Simulation summary

Formula & Case & Functional & Remark & Result \\
\hline
P substituting for the Si atom at a dangling-bond site (three O back bonds) near the interface between SiO$_{2}$ and the polar faces of 4H-SiC & 4.6 Å into the amorphous SiO2 from interface 1, the Si face, (0001), of 4H-SiC against SiO2 & HISS & one site in one model; not checked against measurements & passivation reaction energy (negative if exothermic) exchanging atoms with black P and Si (Fermi level at mid-gap of 4H-SiC) 1.14 eV \\
Si dangling bond (backed by two Si and one O) with P in place of the Si near the interface of HfO2/SiO2 on Si(001) & 0.5 Å into the Si from interface 4, the lower (001) face of Si against SiO2 & DFT (r2SCAN) & one site in one model; not checked against measurements & passivation reaction energy (negative if exothermic) exchanging atoms with black P and Si (Fermi level at mid-gap of Si) -0.33 eV \\
near-interface P_Si defect on a Si DB site (three N neighbors) in the SiO$_{2}$/Si$_{3}$N$_{4}$ stack & 2.0 Å into the amorphous Si3N4 from interface 1 & DFT (r2SCAN) & one site in one model; not checked against measurements & passivation reaction energy (negative if exothermic) exchanging atoms with black P and Si (Fermi level at mid-gap of amorphous Si3N4) 0.09 eV \\
Si dangling bond (backed by two O and one Ge) with P in place of the Si near the interface of SiO2 on Ge(001) & 1.1 Å into the amorphous SiO2 from interface 2 & hybrid DFT (HSE06) & one site in one model; not checked against measurements & passivation reaction energy (negative if exothermic) exchanging atoms with black P and Si (Fermi level at mid-gap of Ge) 1.18 eV \\
Si$_{4}$O$_{5}$N$_{2}$/Si(001) interface & Si dangling bond (backed by three Si, a centre of the Pb family) with P in place of the Si near the interface, 0.9 Å into the Si from interface 1 & HISS & one site in one model; not checked against measurements & passivation reaction energy (negative if exothermic) exchanging atoms with black P and Si (Fermi level at mid-gap of Si) -1.45 eV \\
three-coordinate P bonded to three Si atoms in place of a dangling-bond Si near the HfO$_{2}$/Si(001) boundary & 0.7 Å into the Si from interface 2, the lower (001) face of Si against HfO2 & HISS & one site in one model; not checked against measurements & passivation reaction energy (negative if exothermic) exchanging atoms with black P and Si (Fermi level at mid-gap of Si) -1.29 eV \\
Si dangling bond (backed by two Ge and one Si) with P in place of the Si near the interface of HfO2/SiO2 on Si0.75Ge0.25(001) strained to Si & 0.6 Å into the Si0.75Ge0.25 from interface 4, the lower (001) face of Si0.75Ge0.25 against SiO2 & HISS & one site in one model; not checked against measurements & passivation reaction energy (negative if exothermic) exchanging atoms with black P and Si (Fermi level at mid-gap of Si0.75Ge0.25) -1.48 eV \\
SiO$_{2}$/Si(001) interface & Si dangling bond (backed by three Si, a model of the Pb1 centre) with P in place of the Si near the interface, 0.7 Å into the Si from interface 2 & DFT (r2SCAN) & one site in one model; not checked against measurements & passivation reaction energy (negative if exothermic) exchanging atoms with black P and Si (Fermi level at mid-gap of Si) -1.42 eV \\